First-principles data

| compound | space group | case | method | remark | result |
|---|---|---|---|---|---|
| rutile (titanium dioxide) | - | missing titanium atom, charge -3, spin 1/2, about C1 symmetry, nucleus: O with 2 Ti at 1.75 to 1.85 Å, 2.8 Å from the atom with the most spin | r²SCAN on HSE06 geometries | this charge is never the stable one | ¹⁷O NQCC -0.79 MHz; N↑ − N↓ in the atom's Voronoi cell 0.027 electrons |
| alpha-quartz silica | - | missing silicon atom paired with a missing oxygen atom, charge +1, spin 1/2, about C1 symmetry, nucleus: O with 2 Si at 1.59 to 1.64 Å, 3.52 Å from the atom with the most spin | r²SCAN on HSE06 geometries | this charge is never the stable one | ¹⁷O NQCC -4.93 MHz; N↑ − N↓ in the atom's Voronoi cell 0.047 electrons |
| rutile SnO2 | P42/mnm | vacancy of Sn, charge -2, spin 1, about Ci symmetry, nucleus: O with 3 Sn at 2.07 to 2.08 Å, 2.63 Å from the atom with the most spin, mean of 2 alike | r²SCAN on HSE06 geometries | this charge is never the stable one | ¹⁷O NQCC 5.28 MHz; N↑ − N↓ in the atom's Voronoi cell 0.079 electrons |
| alpha-alumina | - | oxygen self-interstitial, charge +2, spin 1, about C1 symmetry, nucleus: O with 1 O at 1.33 Å and 3 Al at 1.88 to 2.18 Å, 1.33 Å from the atom with the most spin | r²SCAN on HSE06 geometries | a lower, rearranged state exists; the ground state is unsure | ¹⁷O NQCC -15.0 MHz; N↑ − N↓ in the atom's Voronoi cell 0.254 electrons |
| monoclinic hafnium oxide | P2$_1$/c | hafnium-site chromium, charge 0, spin 1, about C1 symmetry, nucleus: O with 1 Cr at 1.81 Å and 2 Hf at 2.21 to 2.23 Å, 1.81 Å from the atom with the most spin | DD-PBE0 on HSE06 geometries | the sign means little, as η is near 1 | ¹⁷O NQCC -3.25 MHz |
| IGZO | P2/m | gallium-site silicon paired with oxygen-site nitrogen, Ga and Zn ordered in rows, charge +1, spin 1/2, on the O site with 2 Ga and 2 Zn at a mean 2.03 Å, about C1 symmetry, nucleus: O with 1 Ga at 1.85 Å and 2 Zn at 1.95 to 1.96 Å, 2.67 Å from the atom with the most spin | r²SCAN on HSE06 geometries | - | ¹⁷O NQCC 3.40 MHz; N↑ − N↓ in the atom's Voronoi cell 0.068 electrons |
| hexagonal lanthanum oxide | - | lanthanum-site carbon, charge +3, spin 1, about C1 symmetry, nucleus: O with 5 La at 2.70 to 2.79 Å and 2 O at 2.94 to 2.99 Å, with the most spin | r²SCAN on HSE06 geometries | a lower, rearranged state exists; not fully relaxed | ¹⁷O NQCC -14.7 MHz; N↑ − N↓ in the atom's Voronoi cell 0.827 electrons |
| magnesium oxide | - | interstitial hydrogen paired with a missing magnesium atom, charge +1, spin 1, about Cs symmetry, nucleus: O with 6 Mg at 2.05 to 2.14 Å, 5.9 Å from the atom with the most spin | r²SCAN on HSE06 geometries | HSE06, which gave the structure, may spread the hole too far | ¹⁷O NQCC -0.62 MHz; N↑ − N↓ in the atom's Voronoi cell 0.036 electrons |
| zinc oxide | - | zinc-site gold, charge +2, spin 1/2, about Cs symmetry, nucleus: O with 4 Zn at 1.94 to 1.98 Å, 3.09 Å from the atom with the most spin, mean of 2 alike | r²SCAN on HSE06 geometries | - | ¹⁷O NQCC -0.68 MHz; N↑ − N↓ in the atom's Voronoi cell 0.038 electrons |
| zircon-type hafnium silicate | - | antisite silicon on the hafnium sublattice, charge +1, spin 1/2, about C1 symmetry, nucleus: O with 2 Si at 1.69 to 1.79 Å and 1 Hf at 2.52 Å, 2.64 Å from the atom with the most spin | r²SCAN on HSE06 geometries | a lower, rearranged state exists | ¹⁷O NQCC -6.18 MHz; N↑ − N↓ in the atom's Voronoi cell 0.027 electrons |
| β-gallium oxide | - | gallium-site magnesium, charge 0, spin 1/2, on the Ga site with 6 O at a mean 2.00 Å, about C1 symmetry, nucleus: O with 2 Ga at 1.81 to 1.82 Å and 1 Mg at 1.98 Å, 2.86 Å from the atom with the most spin | r²SCAN on HSE06 geometries | - | ¹⁷O NQCC 4.73 MHz; N↑ − N↓ in the atom's Voronoi cell 0.068 electrons |
| bixbyite In2O3 | Ia-3 | N on O's site next to Si on In's site, charge +1, spin 1/2, on the In site with 6 O at a mean 2.19 Å, about C1 symmetry, nucleus: O with 1 Si at 1.68 Å and 2 In at 2.44 to 2.45 Å, 2.86 Å from the atom with the most spin | r²SCAN on HSE06 geometries | this charge is never the stable one | ¹⁷O NQCC -4.46 MHz; N↑ − N↓ in the atom's Voronoi cell 0.026 electrons |
| HZO | Pc | hafnium-site iron, polar orthorhombic phase, Hf and Zr in alternate (001) planes, charge 0, spin 3, about C1 symmetry, nucleus: O with 1 Hf at 2.04 Å, 1 Fe at 2.07 Å and 1 Zr at 2.15 Å, 2.07 Å from the atom with the most spin | r²SCAN on HSE06 geometries | a lower, rearranged state exists | ¹⁷O NQCC -1.41 MHz; N↑ − N↓ in the atom's Voronoi cell 0.208 electrons |
| cubic Y2O3 | Ia-3 | vacancy of Y, charge +1, spin 1, on the Y site with 6 O at a mean 2.28 Å, about C1 symmetry, nucleus: O with 3 Y at 2.15 to 2.23 Å, 3.14 Å from the atom with the most spin | DD-PBE0 on HSE06 geometries | the state is in doubt; the sign means little, as η is near 1 | ¹⁷O NQCC 0.99 MHz |
| monoclinic ZrO2 | P21/c | vacancy of O next to a vacancy of Zr, charge -3, spin 1/2, on the O site with 3 Zr at a mean 2.09 Å, about C1 symmetry, nucleus: O with 4 Zr at 2.16 to 2.28 Å, 2.25 Å from the atom with the most spin | PBEsol on HSE06 geometries | the sign means little, as η is near 1 | ¹⁷O NQCC -0.57 MHz |